gupeiite (triiron silicide), (110) surface, 5.9 Å film by r2SCAN → density of states within about 0.2 eV of the Fermi level 0.718 states/eV per atom, spin polarisation near the Fermi level -45.71 %, largest spin moment on one atom 2.825 μB